{"formula": "substitutional Zr at a site 2.1 Å below the Ru(0001) surface", "xc": "rev-vdW-DF2", "height of Zr above the clean surface's top atoms [Å]": -1.99, "displacement of Zr from the lattice site [Å]": 0.07, "distance from Zr to the nearest Ru [Å]": 2.64, "Bader charge of Zr [e]": 1.43, "largest displacement of a host atom [Å]": 0.12}
{"formula": "Zr substituting for one Si atom at a depth of 6.1 Å in Si-terminated CoSi₂(111)", "xc": "rev-vdW-DF2", "height of Zr above the clean surface's top atoms [Å]": -6.06, "displacement of Zr from the lattice site [Å]": 0.03, "distance from Zr to the nearest Co [Å]": 2.43, "distance from Zr to the nearest Si [Å]": 2.77, "Bader charge of Zr [e]": 1.36, "largest displacement of a host atom [Å]": 0.25}
{"formula": "substitutional Zr at the Mo site 3.1 Å below the Si-terminated (112) surface of tetragonal MoSi₂", "xc": "rev-vdW-DF2", "height of Zr above the clean surface's top atoms [Å]": -2.86, "displacement of Zr from the lattice site [Å]": 0.21, "distance from Zr to the nearest Si [Å]": 2.69, "distance from Zr to the nearest Mo [Å]": 3.08, "Bader charge of Zr [e]": 1.18, "largest displacement of a host atom [Å]": 0.57}
{"formula": "substitutional Zr at the Ir site 0.3 Å below the Al/Ir-terminated IrAl(110) surface", "xc": "rev-vdW-DF2", "height of Zr above the clean surface's top atoms [Å]": 0.07, "displacement of Zr from the lattice site [Å]": 0.33, "distance from Zr to the nearest Ir [Å]": 2.70, "distance from Zr to the nearest Al [Å]": 2.87, "Bader charge of Zr [e]": 1.29, "largest displacement of a host atom [Å]": 0.33}